When Sr/Hf co-doped zinc-blende AlN (4.17% Sr and 4.17% Hf, as fractions of cation sites) (stress-free, one quasi-random Al44Sr2Hf2N48 cell) is calculated with HSE06 on r2SCAN+rVV10 geometries (remark: not checked against measurements), the highest filled level relative to the wurtzite phase's (aligned at the anions) is 0.58 eV and the lowest empty level relative to the wurtzite phase's (aligned at the anions) is -0.97 eV.